silicon (001)-2x1 passivated with chlorine except at the sites involved, reaction BCl3(g) → BCl2* + Cl* (dissociative adsorption) at the two atoms of one dimer (bare Si and bare Si), 2.36 nm² surface cell / transition-state theory on r2SCAN+rVV10 (remark: this method missed its lab check on barriers; a barrierless path may exist) / log10 of the gas-surface reaction rate per available site (s⁻¹) at a reactant partial pressure of 1 Torr and 400 °C 2.8 / log10 of the gas-surface reaction rate per available site (s⁻¹) at a reactant partial pressure of 1 Torr and 600 °C 2.7 / log10 of the gas-surface reaction rate per available site (s⁻¹) at a reactant partial pressure of 1 Torr and 800 °C 2.6 / log10 of the gas-surface reaction rate per available site (s⁻¹) at a reactant partial pressure of 1 Torr and 1000 °C 2.6 / log10 of the rate constant (s⁻¹) for reaction from the adsorbed state at 400 °C 11.1 / log10 of the rate constant (s⁻¹) for reaction from the adsorbed state at 600 °C 11.3